First-principles data

r²SCAN run on Mg2HfTl (P4/mmm, #123) finished: net magnetization = 0.00 μB/atom
r²SCAN run on ZrCuGa (P6_3/mmc, #194) finished: net magnetization = 0.00 μB/atom
r2SCAN+rVV10 run on BaGaSnH (P3m1) finished: net magnetization = 0.00 μB/atom
r2SCAN+rVV10 run on K3Be2F7 (C222_1, #20) finished: net magnetization = 0.00 μB/atom
r²SCAN run on MgB2O4 (P2_1, #4) finished: net magnetization = 0.00 μB/atom
r2SCAN+rVV10 run on TlBr (Cmcm) finished: net magnetization = 0.00 μB/atom
HSE06+D3 run on YAgTe2 (P-42_1m, #113) finished: net magnetization = 0.00 μB/atom
r2SCAN+rVV10 run on ordered Na0.5Li0.5GaTe2 (I-4, #82) finished: net magnetization = 0.00 μB/atom
r²SCAN run on orthorhombic IrSi finished: net magnetization = 0.00 μB/atom
r²SCAN run on Pt5HgAs (P4/mmm) finished: net magnetization = 0.00 μB/atom
r²SCAN run on MgGa2Te4 (I-4, #82) finished: net magnetization = 0.00 μB/atom
HSE06+D3 run on CsSrAs (Pnma, #62) finished: net magnetization = 0.00 μB/atom
r2SCAN+rVV10 run on Bi4Re2O13 (P2_1, #4) finished: net magnetization = 0.00 μB/atom
optB86b-vdW run on NbSe2Cl2 (C2/m, #12) finished: net magnetization = 0.00 μB/atom
r²SCAN run on TiB (Cmcm, #63) finished: net magnetization = 0.00 μB/atom
r2SCAN+rVV10 run on Si(NH2)2 (Cmc2_1, #36) finished: net magnetization = 0.00 μB/atom
r²SCAN run on Li2PdF (R-3m, #166) finished: net magnetization = 0.00 μB/atom
HSE06 run on Li3(CN2)(OCN) (P3m1, #156) finished: net magnetization = 0.00 μB/atom
r²SCAN run on MnPtAs4 (P2/m, #10) finished: net magnetization = 0.00 μB/atom
r²SCAN run on VCoP2 (P6_3/mmc, #194) finished: net magnetization = 0.00 μB/atom
r²SCAN run on Lu2Mn3Al (R-3m, #166) finished: net magnetization = 0.00 μB/atom
r²SCAN run on LiCaAlF6 (P-31c) finished: net magnetization = 0.00 μB/atom
r2SCAN+rVV10 run on Ba2Zn3Se (R-3m, #166) finished: net magnetization = 0.00 μB/atom
HSE06 run on LiSn(CN2)N (P3m1) finished: net magnetization = 0.00 μB/atom
r²SCAN run on Hf2S3 (C2/m, #12) finished: net magnetization = 0.00 μB/atom
r²SCAN run on SrAl2Si2O8 (P-3) finished: net magnetization = 0.00 μB/atom
r²SCAN run on LiTa(BO3)2 (R-3, #148) finished: net magnetization = 0.00 μB/atom
r²SCAN run on BaOs4Bi12 (Im-3, #204) finished: net magnetization = 0.00 μB/atom
r²SCAN run on ScO(OH) (Pmn21) finished: net magnetization = 0.00 μB/atom
r²SCAN run on LaNiSi (I4_1md, #109) finished: net magnetization = 0.00 μB/atom
vdW-DF-cx run on rocksalt SnSb finished: net magnetization = 0.00 μB/atom
r²SCAN run on SrGeF6 (R-3, #148) finished: net magnetization = 0.00 μB/atom